DFT results

Q: What does DFT-r2SCAN give for cubic AlN (space group F-43m) (+1.2% shear strain between [001] and [110])?
A: The E_strain is 0.921 meV atom⁻¹ and the shearing stress is 2.359 GPa.

Q: What does DFT-PBEsol give for TaNi5 (space group F-43m) (+2.4% uniaxial strain along [111])?
A: The volume per atom is 11.6 Å³ per atom.

Q: What does DFT-HSE06 give for NiAs-type MgSe (+3% biaxial strain in the (0001) plane)?
A: The theoretical band gap Eg is 2.84 eV.
Experimentally, unstrained MgSe (zinc blende, F-43m) has a band gap of 4.05 eV (300 K).

Task: estimate the PBEsol+SOC result for tetragonal PdTa (space group P4/nmm).
Answer: density of electronic states g(E) within roughly 0.2 eV on either side of the Fermi level 0.582 states/eV per atom and mean magnitude of the group velocity on the Fermi surface 4.266 10⁵ m/s

Task: estimate the DFT-r2SCAN result for BaCd3Sn2O8 (space group Pm).
Answer: highest Γ-point phonon frequency of the simulation cell 601.6 cm^-1 and mixing enthalpy with respect to Pbam Ba2SnO4 and Pbam Cd2SnO4 31.11 meV atom⁻¹

Q: What does SG4 give for ZnSiAs2 (space group R3m) (-1% biaxial strain in the (11-20) plane)?
A: The density of electronic states g(E) within roughly 0.2 eV on either side of the Fermi level is 0.149 states/eV per atom, the E_strain is 1.566 meV atom⁻¹ and the average in-plane normal stress (+ tensile, − compressive) is -1.087 GPa.

Task: estimate the DFT (LDA) result for monoclinic Al3GaN2P2 (space group Pm) (+4.5% uniaxial strain along [001]).
Answer: theoretical band gap Eg 0.33 eV

Q: What does DFT-HSE06 give for orthorhombic HgCaBaF6 (space group Imm2)?
A: The electron effective mass is 0.73 m0.

Q: What does DFT-HSE06 give for ZnTlAlSe3Te (space group P1)?
A: The lowest q = 0 optical phonon frequency ν_opt (minus sign if imaginary) is 58.11 cm^-1.

Q: What does AM05 give for tetragonal Ag2Au4YLa5 (space group I4mm) (remark: doubtful: it includes the strain energy of another functional's geometry)?
A: The formation energy is -0.54 eV per atom.

Task: estimate the DFT-r2SCAN result for monoclinic ordered Al1.5Ga0.5O3 (space group Pc) (-1% uniaxial strain along [010]).
Answer: a 4.850 angstrom, b 4.928 angstrom, c-axis lattice parameter 8.610 angstrom, ρ 4.806 g cm⁻³, mean nearest-neighbor separation 1.867 angstrom and shortest O nearest-neighbour distance 1.839 angstrom

Task: estimate the EV93 result for monoclinic Sc4Se3STe2 (space group C2).
Answer: theoretical band gap Eg 0.92 eV

Task: estimate the DFT-PBEsol result for rhombohedral InAl4P3Bi2 (space group R3m).
Answer: Hill-averaged shear modulus GH 27.06 GPa, Young's modulus (Voigt–Reuss–Hill average) 70.29 GPa, elastic stiffness coefficient c11 96.11 GPa, elastic stiffness coefficient c12 42.12 GPa, elastic stiffness coefficient c13 32.52 GPa and elastic stiffness coefficient c33 117.8 GPa

Task: estimate the DFT-r2SCAN result for orthorhombic Au2POF5 (space group Imm2) (on the lattice of Ag2POF5).
Answer: theoretical band gap Eg 1.25 eV

Q: What does DFT-r2SCAN give for trigonal AlIn2NSb2 (space group P3m1)?
A: The ρλ along the c-axis is 85.63 10⁻¹⁶ Ω m².

Task: estimate the SCAN+rVV10 result for monoclinic Mg4BrClI6 (space group Cm).
Answer: electron effective mass 0.43 m0

Task: estimate the DFT-HSE06 result for orthorhombic CuAuAgSbS4 (space group P222).
Answer: lowest q = 0 optical phonon frequency ν_opt (minus sign if imaginary) -51.58 cm^-1

Task: estimate the DFT-r2SCAN result for trigonal PdIrBaO6 (space group P312) (-1.6% biaxial strain in the (0001) plane) (remark: without LO-TO splitting).
Answer: highest optical phonon frequency at Γ 701 cm^-1

Q: What does DFT-r2SCAN give for tetragonal ordered CdSe0.125Te0.875 (space group P-4m2) (remark: without LO-TO splitting)?
A: The highest optical phonon frequency at Γ is 166 cm^-1.

Task: estimate the DFT-r2SCAN result for cubic Na (space group Im-3m) (-2.25% biaxial strain in the (111) plane).
Answer: in-plane ρ0 × λ (⊥ c) 14.03 10⁻¹⁶ Ω m², ρλ along the c-axis 14.08 10⁻¹⁶ Ω m² and average in-plane normal stress (+ tensile, − compressive) -0.354 GPa

Task: estimate the GFN1-xTB (tight binding) result for hexagonal ordered W0.5Mo0.5S2 (space group P-6m2) (remark: doubtful: it relaxed to a cell whose proportions differ from the given one's by over 8%).
Answer: volume per atom 17.3 Å³ per atom

Q: What does DFT-r2SCAN give for CaAlSnGe2 (space group Cm)?
A: The density of electronic states g(E) within roughly 0.4 eV on either side of the Fermi level is 0.220 states/eV per atom and the highest Γ-point phonon frequency of the simulation cell is 257.4 cm^-1.

Task: estimate the DFT-HSE06 result for orthorhombic In5PAs2Sb2 (space group Imm2) (+1.2% shear strain between [100] and [001]).
Answer: theoretical minimum vertical band gap 0.301 eV

Q: What does DFT-PBEsol give for Cd2GeSiAs4 (space group I-4)?
A: The elastic stiffness coefficient c33 is 82.73 GPa, the elastic stiffness coefficient c44 is 41.33 GPa, the Voigt-Reuss-Hill Poisson ratio ν_VRH is 0.293, the longitudinal wave velocity of the polycrystalline aggregate is 4.417 km s⁻¹, the shear sound speed (polycrystalline) is 2.391 km s⁻¹ and the Debye temperature ΘD from the average sound velocity is 274.3 K.